Within LAK on r²SCAN geometries, an H atom (of a hydroxyl; nearest O at 0.982 and 2.33 Å; its O has Ga at 1.93 Å (which has 4 O), Ga at 2.05 Å (5 O), In at 2.57 Å (5 O)) at interstitial H (charge +1; as a hydroxyl; nearest metals Ga at 2.3 Å, Ga at 2.5 Å, In at 3.2 Å, Ga at 3.4 Å and In at 3.5 Å) in amorphous InGaZnO$_4$ quenched at 270 K/ps (remark: such values missed their lab check, which had only other elements; a learned potential made the glass; includes a lasting rearrangement of the glass) is found to have a quadrupole coupling C_Q of ²H of 0.250 MHz and a field-gradient asymmetry η of 0.07.